Simulation summary

We ran PET-OMat-S (machine-learned potential) on CdHgSnTe4 [No. 82] and found that its mean atomic volume is 36.8 Å³ per atom.